Computed values

Crystal; Symmetry; System; Theory; Result; measured
ZnAlBO₄; I4̄, no. 82; -; r²SCAN; "lattice parameter along the a axis 4.498 Å; lattice parameter c 6.993 Å; ρ 3.925 g cm⁻³; average nearest-neighbor distance 1.589 Å; minimum distance from Al to its nearest neighbors 1.768 Å; longest Al bond length in the first coordination shell 1.768 Å"; -
Ag₂GaBSSe₃; P1, no. 1; -1% biaxial strain in the (001) plane; r²SCAN; "lattice parameter along the a axis 5.672 Å; b lattice parameter 5.848 Å; lattice parameter c 6.471 Å; ρ 5.614 g cm⁻³; average nearest-neighbor distance 2.182 Å; minimum distance from Ag to its nearest neighbors 2.474 Å"; -
CsKAg2ZrS4; P2; -; r²SCAN; "lattice parameter along the a axis 6.130 Å; b lattice parameter 6.101 Å; lattice parameter c 7.326 Å; ρ 3.948 g cm⁻³; average nearest-neighbor distance 2.698 Å; lattice angle β of the conventional cell 111.2 °"; -
ScAgSe₂; R3m, no. 160; -; r²SCAN; "lattice parameter along the a axis 3.925 Å; lattice parameter c 21.40 Å; ρ 5.424 g cm⁻³; average nearest-neighbor distance 2.631 Å; minimum distance from Sc to its nearest neighbors 2.675 Å; longest Sc bond length in the first coordination shell 3.168 Å"; ScAgSe2 (orthorhombic, AgErSe2 type, P212121): density = 5.33 g/cm³ (X-ray density)
TaWAl₂; Pm, no. 6; -; GGA-PBEsol; "lattice parameter along the a axis 2.775 Å; b lattice parameter 4.490 Å; lattice parameter c 5.074 Å; ρ 11.09 g cm⁻³; average nearest-neighbor distance 2.665 Å; lattice angle β of the conventional cell 97.19 °"; -
CdBe₄S₂Se₃; Imm2, no. 44; -; r²SCAN; "lattice parameter along the a axis 3.657 Å; b lattice parameter 3.657 Å; lattice parameter c 26.87 Å; ρ 4.155 g cm⁻³; average nearest-neighbor distance 2.232 Å; minimum distance from Cd to its nearest neighbors 2.600 Å"; -
C₂ClNO; P1̄, no. 2; at 6 GPa; r2SCAN+D3(BJ); "lattice parameter along the a axis 3.470 Å; b lattice parameter 6.163 Å; lattice parameter c 6.378 Å; ρ 2.289 g cm⁻³; average nearest-neighbor distance 1.279 Å; minimum distance from Cl to its nearest neighbors 1.712 Å"; -
Nb (niobium metal); Fddd, no. 70; at 9 GPa; GGA-PBEsol; "lattice parameter along the a axis 2.693 Å; b lattice parameter 5.264 Å; lattice parameter c 9.610 Å; ρ 9.059 g cm⁻³; average nearest-neighbor distance 2.693 Å; minimum distance from Nb to its nearest neighbors 2.693 Å"; Nb (bc cubic, Im-3m) at ambient pressure: density = 8.57 g/cm³ (293 K)
VS₂ (vanadium(IV) sulfide); R3̄m, no. 166; -0.8% biaxial strain in the (0001) plane; r2SCAN+D3(BJ); "lattice parameter along the a axis 3.144 Å; lattice parameter c 17.90 Å; ρ 3.740 g cm⁻³; average nearest-neighbor distance 2.331 Å; minimum distance from V to its nearest neighbors 2.331 Å; longest V bond length in the first coordination shell 2.331 Å"; -
RbInO₂; R3̄m, no. 166; +3% uniaxial strain along [0001]; r²SCAN; "lattice parameter along the a axis 3.336 Å; lattice parameter c 19.80 Å; ρ 6.063 g cm⁻³; average nearest-neighbor distance 2.404 Å; minimum distance from Rb to its nearest neighbors 2.889 Å; longest Rb bond length in the first coordination shell 2.889 Å"; -
GeTe₂ (germanium ditelluride); P2₁/c, no. 14; -; r2SCAN+D3(BJ); "lattice parameter along the a axis 7.249 Å; b lattice parameter 8.379 Å; lattice parameter c 6.964 Å; ρ 5.427 g cm⁻³; average nearest-neighbor distance 2.598 Å; lattice angle β of the conventional cell 108.5 °"; -
Hf₂N₂S; P3̄m1, no. 164; -; r²SCAN; "lattice parameter along the a axis 3.569 Å; lattice parameter c 6.400 Å; ρ 9.809 g cm⁻³; average nearest-neighbor distance 2.246 Å"; -
GaS; Pnnm; -; r²SCAN; "lattice parameter along the a axis 5.476 Å; b lattice parameter 9.135 Å; lattice parameter c 3.653 Å; ρ 3.700 g cm⁻³; average nearest-neighbor distance 2.318 Å; minimum distance from S to its nearest neighbors 2.318 Å"; GaS (P63/mmc): density = 3.86 g/cm³ (298 K)
LaTi2TaO8; I-4m2; -; r²SCAN; "lattice parameter along the a axis 7.046 Å; lattice parameter c 6.349 Å; ρ 5.727 g cm⁻³; average nearest-neighbor distance 1.883 Å"; -
YScIn₂N₄; I4̄m2, no. 119; +4.5% biaxial strain in the (001) plane; r²SCAN; "lattice parameter along the a axis 4.946 Å; lattice parameter c 8.940 Å; ρ 6.372 g cm⁻³; average nearest-neighbor distance 2.209 Å; minimum distance from N to its nearest neighbors 2.178 Å; longest N bond length in the first coordination shell 2.473 Å"; -
Sc₆Sn₂O; Fm3̄m, no. 225; -; r²SCAN; "lattice parameter along the a axis 8.948 Å; ρ 4.851 g cm⁻³; average nearest-neighbor distance 2.430 Å"; -
Mg₃MoP₄; Pmn2₁, no. 31; -1% uniaxial strain along [100]; HSE; "lattice parameter along the a axis 8.054 Å; b lattice parameter 7.095 Å; lattice parameter c 6.588 Å; ρ 2.583 g cm⁻³; average nearest-neighbor distance 2.371 Å; minimum distance from Mg to its nearest neighbors 2.536 Å"; -
Pd₃CuIn₂; P4/mmm, no. 123; -; r²SCAN; "lattice parameter along the a axis 3.272 Å; lattice parameter c 8.967 Å; ρ 10.59 g cm⁻³; average nearest-neighbor distance 2.733 Å"; -
Fr₅CuO₂Po; P4/mmm, no. 123; +1% uniaxial strain along [110]; r²SCAN; "lattice parameter along the a axis 6.164 Å; lattice parameter c 9.716 Å; ρ 6.387 g cm⁻³; average nearest-neighbor distance 2.773 Å; minimum distance from O to its nearest neighbors 1.791 Å; longest O bond length in the first coordination shell 1.791 Å"; -
Cu2Au2Ag; C2/c; +0.75% biaxial strain in the (001) plane; r²SCAN; "lattice parameter along the a axis 4.940 Å; b lattice parameter 13.76 Å; lattice parameter c 4.858 Å; ρ 13.68 g cm⁻³; average nearest-neighbor distance 2.690 Å; minimum distance from Ag to its nearest neighbors 2.713 Å"; -
Zr₄RuCu; Cmmm, no. 65; +1% biaxial strain in the (100) plane; r²SCAN; "lattice parameter along the a axis 4.582 Å; b lattice parameter 10.87 Å; lattice parameter c 4.669 Å; ρ 7.563 g cm⁻³; average nearest-neighbor distance 2.826 Å; minimum distance from Zr to its nearest neighbors 2.823 Å"; -
La₂SSeH₂; P3̄m1, no. 164; -; r²SCAN; "lattice parameter along the a axis 4.090 Å; lattice parameter c 7.858 Å; ρ 5.702 g cm⁻³; average nearest-neighbor distance 2.598 Å; average distance d_avg from Se to the 12 nearest atoms 3.115 Å"; -
Zr₆AuSn; Pm3̄, no. 200; -; r²SCAN; "lattice parameter along the a axis 5.564 Å; ρ 8.322 g cm⁻³; average nearest-neighbor distance 2.819 Å; average distance d_avg from Zr to the 14 nearest atoms 3.233 Å"; -
HgO₂ (mercuric peroxide); Pa3̄, no. 205; at 5 GPa; r²SCAN; "lattice parameter along the a axis 5.408 Å; ρ 9.767 g cm⁻³; average nearest-neighbor distance 1.759 Å; minimum distance from O to its nearest neighbors 1.460 Å; longest O bond length in the first coordination shell 1.460 Å; change in cell volume -4.303 %"; -